Calculated properties

According to r²SCAN+rVV10, Ba$_{3}$CaU$_{2}$S$_{9}$ [P$\bar{3}$m1] has an average volume per atom of 28.0 Å^3/atom.
At the r²SCAN level, Y$_{3}$Sc [Pmmn] shows an average volume per atom of 31.4 Å^3/atom.
At the r²SCAN level, TaAu$_{3}$Zn$_{2}$ [P4/mmm] shows an average volume per atom of 16.2 Å^3/atom.
At the r²SCAN level, Mn$_{5}$Pd$_{15}$B [P4/mmm] shows an average volume per atom of 14.7 Å^3/atom.
According to r²SCAN, NbMo2B4 [Immm] has an average volume per atom of 9.8 Å^3/atom.
At the r²SCAN+rVV10 level, ZrSn$_{2}$Se$_{4}$ [Pbam] shows an average volume per atom of 28.5 Å^3/atom.
At the r²SCAN level, La2ZnScSe5 [Cmc21] shows an average volume per atom of 24.5 Å^3/atom.
According to r²SCAN+U, MgTi$_{14}$O$_{25}$ [C2/c] has an average volume per atom of 11.8 Å^3/atom.
At the r²SCAN+rVV10 level, La$_{2}$Mn$_{2}$Se$_{5}$ [Ima2] shows an average volume per atom of 26.4 Å^3/atom.
At the r²SCAN level, Sc$_{8}$CO$_{3}$S$_{3}$ [R$\bar{3}$m] shows an average volume per atom of 14.9 Å^3/atom.
According to r²SCAN+rVV10, PoCl [C2/m] has an average volume per atom of 30.6 Å^3/atom.
At the r²SCAN level, Sc$_{5}$As$_{4}$Se [I4/m] shows an average volume per atom of 20.5 Å^3/atom.